Computed values

- Ba₂AsI (R-3m): an optimally tuned hybrid (PBE-based, with a spin-orbit correction) offset of the lowest direct gap above the band gap, calculated with the optimally tuned hybrid 0.00 eV
- MgSeO3 (Pnma): an optimally tuned hybrid (PBE-based, with a spin-orbit correction) offset of the lowest direct gap above the band gap, calculated with the optimally tuned hybrid 0.32 eV
- Hg₂SnSe₄ (mercury tin selenide) (I-4): an optimally tuned hybrid (PBE-based, with a spin-orbit correction) offset of the lowest direct gap above the band gap, calculated with the optimally tuned hybrid 0.00 eV
- LiBaAs (P63/mmc): an optimally tuned hybrid (PBE-based, with a spin-orbit correction) offset of the lowest direct gap above the band gap, calculated with the optimally tuned hybrid 0.00 eV